Simulation summary

ZrO2:(Y,Nb) in the polar Pca2₁ phase, on 3.12% and 3.12% of cation sites respectively, 0 GPa, Zr30YNbO64 quasirandom supercell, single configuration by r2SCAN+rVV10 => effective coordination number of O 3.4, mean bond length of oxygen atoms 2.143 Å
gas-phase [SiCl(CH3)3···Si(NH2)(OSiH3)3]‡ transition state en route to Si(CH3)3(NHSi(OSiH3)3) + HCl, singlet path, step 2 of 2; second reactant: a molecular model of an amino group on oxide; surface modeled: silicon oxynitride by ωB97X-D3(BJ) => abs(ν_imag) 568 cm⁻¹, net charge of the first reactant fragment from Hirshfeld population analysis -0.03 e
gaseous ZnMe(OtBu), name: (tert-butoxo)(methyl)zinc by r2SCAN-D4//ωB97X-D3(BJ) (remark: not checked against measurements; the ion is at best metastable) => EA_adiab -0.11 eV, vertical detachment energy of the anion 0.96 eV
amorphous WO3 with 4.1 OH per nm² (a model of tungsten's native oxide), reaction [C2H3O2]* + Hf(NMe2)4 → NMe2* + [C2H3O2]Hf(NMe2)3 (Hf(NMe2)4 = tetrakis(dimethylamido)hafnium) at a full inhibitor layer of acetic acid (bound by AcOH + OH* → C2H3O2* + H2O; 3.4 per nm²), less one molecule per cell,, 1.46 nm² cell by HSE06-D3(BJ)//r2SCAN+rVV10 (remark: not checked against measurements; from a constrained structure, not a true saddle; its electronic state is in doubt; may be too low, as electrons probably enter the slab's coarsely sampled conduction band; one patch of a glass that a learned potential made) => apparent activation energy relative to the separated reactants 0.59 eV, E_a from the adsorbed state 2.04 eV
a-SiCN:H with 39 at.% H (modeled as Si36N22C28H54), one Kr atom by PBE0-D3(BJ) on r2SCAN+rVV10 geometries (remark: not checked against measurements; the glass is a bond-switching model) => median percolation barrier for permeation through 5 glass cells, each measured from the free gas 0.84 eV, migration barrier from the lowest-energy site to the highest saddle point on the most favorable path through the glass, median across 5 simulation cells 1.01 eV
zinc-blende BP [F-43m], La on B's site, neutral, La relaxed off the site, 1e20 defects/cm³ by r2SCAN + T-matrix and Boltzmann transport (remark: this method missed its lab check; rough, as an atom is too loosely held to be harmonic) => phonon thermal conductivity k_ph at 300 K for a Casimir length of 20 nm 24.0 W m⁻¹ K⁻¹, phonon thermal conductivity k_ph at 300 K for a Casimir length of 100 nm 47.6 W m⁻¹ K⁻¹, phonon thermal conductivity k_ph at 300 K for a Casimir length of 1000 nm 69.8 W m⁻¹ K⁻¹
binding of HSO4⁻ to [Ti(OH)4(H2O)2] in water with uptake of one H⁺ to form [TiO(SO4)(H2O)4] and H2O, ligand, in any protonation state: sulfate by r2SCAN-D4/SMD//B3LYP-D4 with 12 explicit outer waters (remark: not checked against measurements, and ωB97M-V/SMD's mean absolute error on binding constants is 1.8 log units) => log K value for the reaction at 25 °C 6.6
gaseous Rh(SiH2Cl)Cl2(PF3)2 by ωB97X-D3(BJ) (remark: a species has a lower, rearranged form) => molecular dipole moment 3.76 D